At the r2SCAN+rVV10 with HSE06 band edges level, a film of Cd(10-10) [P63/mmc] on SrHfO3(010) [Pnma] (remark: this method failed a lab check: a barrier's change between two metals on one substrate) shows an E_c − E_F at the interface of 1.93 eV and an E_F − E_v at the interface of 3.82 eV.
At the r2SCAN+rVV10 with HSE06 band edges level, a film of PrMg2(100) [Fd-3m] on Ga2AsP(001) [P-4m2] [zincblende (100)] (remark: this method failed a lab check: a barrier's change between two metals on one substrate; 4f levels left out) shows an E_c − E_F at the interface of 0.864 eV and an E_F − E_v at the interface of 0.896 eV.
At the r2SCAN+rVV10 with HSE06 band edges level, a film of RuAl(110) [Pm-3m] on Na2Te(110) [Fm-3m] (remark: this method failed a lab check: a barrier's change between two metals on one substrate) shows an E_c − E_F at the interface of 0.598 eV and an E_F − E_v at the interface of 2.12 eV.
According to r2SCAN+rVV10 with HSE06 band edges, a film of ZrTe2(0001) [P-3m1] on V2O5(001) [P21/m] (remark: this method failed a lab check: a barrier's change between two metals on one substrate) has an E_c − E_F at the interface of 0.396 eV and an E_F − E_v at the interface of 2.44 eV.
According to r2SCAN+rVV10 with HSE06 band edges, a film of Ag(100) [Fm-3m] on MgS(100) [Fm-3m] (remark: this method failed a lab check: a barrier's change between two metals on one substrate) has an E_c − E_F at the interface of 1.47 eV and an E_F − E_v at the interface of 2.37 eV.
At the r2SCAN+rVV10 with HSE06 band edges level, a film of Pt(111) [Fm-3m] on CdF2(111) [Fm-3m] (remark: this method failed a lab check: a barrier's change between two metals on one substrate) shows an E_c − E_F at the interface of 1.23 eV and an E_F − E_v at the interface of 4.00 eV.
At the r2SCAN+rVV10 with HSE06 band edges level, a film of IrO2(110) [P42/mnm] on GeO2(100) [P42/mnm] (remark: this method failed a lab check: a barrier's change between two metals on one substrate) shows an E_c − E_F at the interface of 1.06 eV and an E_F − E_v at the interface of 2.69 eV.
According to r2SCAN+rVV10 with HSE06 band edges, Pm-3m MgAg(110) on P-3m1 MgBr2(0001) (remark: this method failed a lab check: a barrier's change between two metals on one substrate) has an E_c − E_F at the interface of 1.04 eV and an E_F − E_v at the interface of 4.42 eV.
According to r2SCAN with HSE06 band edges, Eu on CdSe(0001) (remark: this method failed a lab check: a barrier's change between two contacts on one III–V crystal; this method failed a lab check: a barrier's change between two nitrides or other such compounds on Si or Ge) has an E_c − E_F at the interface of -0.469 eV and an E_F − E_v at the interface of 1.88 eV.
At the r2SCAN+rVV10 with HSE06 band edges level, R-3m Ti8C5(01-15) on P63mc AlN(10-10) (remark: this method failed a lab check: a barrier's change between two metals on one substrate) shows an E_c − E_F at the interface of 2.49 eV and an E_F − E_v at the interface of 3.16 eV.
According to r2SCAN+rVV10 with HSE06 band edges, I-4 Ni3P(110) on Fm-3m SrS(100) (remark: this method failed a lab check: a barrier's change between two metals on one substrate) has an E_c − E_F at the interface of 1.29 eV and an E_F − E_v at the interface of 2.12 eV.
At the r2SCAN+rVV10 with HSE06 band edges level, a film of TiIr3(100) [Pm-3m] on GaN(11-20) [P63mc] (remark: this method failed a lab check: a barrier's change between two metals on one substrate) shows an E_c − E_F at the interface of 1.40 eV and an E_F − E_v at the interface of 1.80 eV.
At the r2SCAN+rVV10 with HSE06 band edges level, 1L MoSe2 on a TaSe2 electrode (remark: this method failed a lab check: a barrier's change between two contacts, against spectra) shows an E_c − E_F at the interface of 1.59 eV and an E_F − E_v at the interface of 0.219 eV.
At the r2SCAN+rVV10 with HSE06 band edges level, lithium niobate-type LiNbO3(11−20) with a TiN(001) overlayer shows an E_c − E_F at the interface of 0.861 eV.
At the r2SCAN+rVV10 with HSE06 band edges level, a film of NbP(101) [I41md] on InF3(01-12) [R-3c] (remark: this method failed a lab check: a barrier's change between two metals on one substrate) shows an E_c − E_F at the interface of 0.701 eV and an E_F − E_v at the interface of 5.74 eV.
At the r2SCAN+rVV10 with HSE06 band edges level, a film of IrO2(110) [P42/mnm] on BaTiO3(100) [Amm2] (remark: this method failed a lab check: a barrier's change between two metals on one substrate) shows an E_c − E_F at the interface of 1.40 eV and an E_F − E_v at the interface of 2.11 eV.